DFT results

Crystal; Space group; System; Functional; Remark; Result
WN; Pm-3m; Fe on N's site, rich limits set by the pure elements or spontaneous vacancies, ignoring other compounds; RPBE on r2SCAN geometries; not checked against measurements; "heat of solution of bulk iron at the W-rich limit 1.67 eV; heat of solution of bulk iron at the N-rich limit 2.15 eV"
iridium interstitial in amorphous La2O3; -; total cell charge 0, mean over cells of the lowest-energy site; r2SCAN+rVV10 on r2SCAN geometries; "not checked against measurements; a learned potential made the glass; charge or spin leaves the guest in some cells; the glass settled further in some cells"; "insertion energy relative to bulk Ir 2.04 eV; formation energy with μ_Ir set to the energy of an isolated Ir atom -5.53 eV"
Nb; No. 229; Cl interstitial, lowest-energy site, Cl coordinated by 6 Nb, Cl from HCl with H2 released; r2SCAN+rVV10 on rescaled r2SCAN geometries; not checked against measurements; "solution energy without ZPE correction 1.49 eV; solution energy including r2SCAN zero-point energy 1.50 eV"
Al3 Ni2; No. 164; F interstitial, lowest-energy site, F coordinated by 2 Al, host Ni atoms relaxed off their lattice sites, F2(g) reference; r2SCAN+rVV10 on rescaled r2SCAN geometries; not checked against measurements; "solution energy without ZPE correction -2.68 eV; solution energy including r2SCAN zero-point energy -2.66 eV"
molybdenum interstitial in amorphous SrTiO3; -; charge q = +2, E_F − E_VBM = E_g/2, mean of the per-cell minimum-energy sites; HSE06 on r2SCAN geometries; "not checked against measurements; a learned potential made the glass; charge or spin leaves the guest in some cells"; formation energy with μ_Mo set to the energy of an isolated Mo atom -4.90 eV
interstitial Ca atom in hydrogenated amorphous silicon containing 10 at.% hydrogen; -; total cell charge 0, mean over cells of the lowest-energy site; r2SCAN+rVV10 on r2SCAN geometries; "not checked against measurements; a learned potential made the glass; the glass settled further in some cells"; "insertion energy relative to bulk Ca -1.83 eV; formation energy with μ_Ca set to the energy of an isolated Ca atom -4.06 eV"
N1 Ti2; No. 136; Cr-on-Ti substitution, chemical potentials bounded by the elemental phases or spontaneous vacancy formation, competing compounds not considered; PBEsol on r2SCAN geometries; not checked against measurements; "heat of solution of bulk chromium at the Ti-rich limit 1.54 eV; heat of solution of bulk chromium at the N-rich limit -0.67 eV"
C1 W1; No. 187; Ta-on-W substitution; RPBE on r2SCAN geometries; not checked against measurements; heat of solution of tantalum (references: bulk Ta and bulk W) -0.14 eV
Al1 Rh1; No. 221; Ir-on-Rh substitution, chemical potentials bounded by the elemental phases or spontaneous vacancy formation, competing compounds not considered; optB86b-vdW on r2SCAN geometries; not checked against measurements; "heat of solution of bulk iridium at the Rh-rich limit 0.15 eV; heat of solution of bulk iridium at the Al-rich limit -1.58 eV"
C1 Zr1; No. 225; Pt-on-Zr substitution; r2SCAN meta-GGA; not checked against measurements; heat of solution of platinum (references: bulk Pt and bulk Zr) 5.16 eV
glassy Y2O3; -; one triplet O2 molecule, at the minimum-energy site of one simulation cell, centre 2.05 Å from the closest atom of the guest-free glass, closest contact O···O = 2.58 Å; r2SCAN+rVV10; "not checked against measurements; a learned potential made the glass; bonds of the glass change; the search can miss sites where the gas takes an electron or reacts; the gas is partly an ion, which semilocal DFT favours"; "gas insertion energy E_ins (w.r.t. the free gas, negative for binding) -0.08 eV; ZPE term in the dissolution energy 0.04 eV"
TiSi2; Cmcm; I trapped at a vacancy of Ti, I next to 10 Si and 3 Ti, one Si atom moved from its own site to a site of Ti, including the vacancy's formation, I taken from I2 gas, removed Ti referred to the pure element; PBEsol on rescaled r2SCAN geometries; not checked against measurements; "solution energy without ZPE correction 7.54 eV; solution energy including r2SCAN zero-point energy 7.57 eV"
Pd2 Si1; No. 189; K-on-Pd substitution, most stable of the symmetry-inequivalent sites, chemical-potential limits from the pure elements or the onset of spontaneous vacancies, other compounds neglected; RPBE on r2SCAN geometries; not checked against measurements; "heat of solution of bulk potassium at the Pd-rich limit 2.60 eV; heat of solution of bulk potassium at the Si-rich limit 1.61 eV"
an extra Mg atom in amorphous SiOCN with 11% H; -; charge +1, Fermi level at mid-gap, mean over cells' lowest sites; PBEsol on r2SCAN geometries; "not checked against measurements; the glass is a bond-switching model; charge or spin leaves the guest in some cells; the glass settled further in some cells"; "insertion energy relative to bulk Mg 0.38 eV; formation energy with μ_Mg set to the energy of an isolated Mg atom -1.33 eV"
an extra Ge atom in silicon-rich hydrogenated amorphous silicon nitride (SiN:H) with 13% H; -; charge +4, Fermi level at mid-gap, mean over cells' lowest sites; DD-PBE0 on r2SCAN geometries; "not checked against measurements; the glass is a bond-switching model"; formation energy with μ_Ge set to the energy of an isolated Ge atom 3.49 eV
Ir1 O2; No. 136; Ti-on-Ir substitution; optB86b-vdW on r2SCAN geometries; not checked against measurements; heat of solution of titanium (references: bulk Ti and bulk Ir) -6.44 eV
Al2 Au1; No. 225; K-on-Au substitution, chemical potentials bounded by the elemental phases or spontaneous vacancy formation, competing compounds not considered; PBEsol on r2SCAN geometries; not checked against measurements; "heat of solution of bulk potassium at the Au-rich limit 5.29 eV; heat of solution of bulk potassium at the Al-rich limit 3.93 eV"
Ir1 Si1; No. 62; Ru-on-Si substitution, chemical potentials bounded by the elemental phases or spontaneous vacancy formation, competing compounds not considered; RPBE on r2SCAN geometries; not checked against measurements; "heat of solution of bulk ruthenium at the Ir-rich limit 2.02 eV; heat of solution of bulk ruthenium at the Si-rich limit 3.35 eV"
extra La atom in borosilicate glass with four B to 15 Si; -; total cell charge 0, mean over cells of the lowest-energy site; DD-PBE0 on r2SCAN geometries; "not checked against measurements; the glass is a bond-switching model; charge or spin leaves the guest in some cells"; formation energy with μ_La set to the energy of an isolated La atom -3.10 eV
N1 Ta1; No. 189; Zr-on-Ta substitution, lowest-energy inequivalent site; optB86b-vdW on r2SCAN geometries; "not checked against measurements; may not be converged with the cell's size"; heat of solution of zirconium (references: bulk Zr and bulk Ta) -1.43 eV
RuTi; Pm-3m; Ge on Ti's site, rich limits set by the pure elements or spontaneous vacancies, ignoring other compounds; PBEsol on r2SCAN geometries; not checked against measurements; "heat of solution of bulk germanium at the Ru-rich limit -1.24 eV; heat of solution of bulk germanium at the Ti-rich limit 0.27 eV"
C1 Ti1; No. 225; Hf-on-Ti substitution, chemical potentials bounded by the elemental phases or spontaneous vacancy formation, competing compounds not considered; optB86b-vdW on r2SCAN geometries; not checked against measurements; "heat of solution of bulk hafnium at the Ti-rich limit -0.77 eV; heat of solution of bulk hafnium at the C-rich limit -1.63 eV"
bismuth interstitial in amorphous La2O3; -; charge q = +1, E_F − E_VBM = E_g/2, mean of the per-cell minimum-energy sites; r2SCAN+rVV10 on r2SCAN geometries; "not checked against measurements; a learned potential made the glass; the glass settled further in some cells"; "insertion energy relative to bulk Bi -0.25 eV; formation energy with μ_Bi set to the energy of an isolated Bi atom -2.79 eV"
Al1 N1 Ti2; No. 194; F bound to the Al vacancy, F neighboring 3 Ti, incl. Al vacancy formation, μ_F from HF with H2 as product, μ_Al from pure Al; r2SCAN+rVV10 on rescaled r2SCAN geometries; not checked against measurements; "solution energy without ZPE correction 1.40 eV; solution energy including r2SCAN zero-point energy 1.35 eV"
an extra Pd atom in amorphous Mo2C; -; relaxed from the largest voids, mean over sites; RPBE on r2SCAN geometries; "not checked against measurements; a learned potential made the glass"; insertion energy relative to bulk Pd 1.47 eV
glassy WO3; -; one Ar atom, most stable location in one simulation box, center-to-nearest-atom distance in undisturbed glass: 3.15 Å, shortest contact: Ar···O 3.19 Å; r2SCAN+rVV10; "not checked against measurements; a learned potential made the glass; its cells are open ones, with large voids"; "gas insertion energy E_ins (w.r.t. the free gas, negative for binding) -0.26 eV; ZPE term in the dissolution energy 0.01 eV"
Ru1 Si1; No. 221; Ti-on-Ru substitution; optB86b-vdW on r2SCAN geometries; not checked against measurements; heat of solution of titanium (references: bulk Ti and bulk Ru) 1.13 eV
an extra Mo atom in borophosphosilicate glass with three B and two P to 14 Si; -; charge +2, Fermi level at mid-gap, mean over cells' lowest sites; r2SCAN meta-GGA; "not checked against measurements; the glass is a bond-switching model"; "insertion energy relative to bulk Mo 3.97 eV; formation energy with μ_Mo set to the energy of an isolated Mo atom -1.64 eV"
Mo1 P1; No. 187; Au-on-P substitution; RPBE on r2SCAN geometries; not checked against measurements; heat of solution of gold (references: bulk Au and bulk P) 3.34 eV
B2 Zr1; No. 191; Cl bound to the B vacancy, Cl with 3 B and 6 Zr neighbors, including B vacancy formation, chemical potentials from gaseous Cl2 for Cl and the pure element for B; r2SCAN+rVV10 on rescaled r2SCAN geometries; not checked against measurements; "solution energy without ZPE correction 7.69 eV; solution energy including r2SCAN zero-point energy 7.71 eV"
Ta2AlC; P63/mmc; F trapped at a vacancy of Ta, F next to 3 Al and 1 Ta, including the vacancy's formation, F taken from HF with release of H2, removed Ta referred to the pure element; PBEsol on rescaled r2SCAN geometries; not checked against measurements; "solution energy without ZPE correction 3.39 eV; solution energy including r2SCAN zero-point energy 3.32 eV"
Ni2Si; Pnma; interstitial Br, most stable site, Br taken from Br2 gas; r2SCAN+rVV10 on rescaled r2SCAN geometries; "not checked against measurements; the whole cell distorts with the interstitial, so it may depend much on the cell's size; the small cell strains the interstitial, raising its energy"; "solution energy without ZPE correction 7.50 eV; solution energy including r2SCAN zero-point energy 7.52 eV"